Simulation summary

## dipotassium hexafluoromanganate (Fm$\bar{3}$m, No. 225)
r2SCAN+U results
first-neighbor distance r(Mn–F): 1.81 Å
first-neighbor distance r(K–F): 2.88 Å